## AlMe2Cl adsorbed on amorphous SiO2 with 4.1 F per nm², not dissociated, surface concentration 0.69E14 cm-2
HSE06-D3//r2SCAN+rVV10 results
remark: not checked against measurements; one small patch, and a learned potential made the glass; counts from the monomer, though the vapour can be largely dimers; the surface is metastable, as it has a lower form; at best metastable, as a reacted form is lower in r2SCAN+rVV10
adsorption energy, negative when adsorption is favourable: -0.73 eV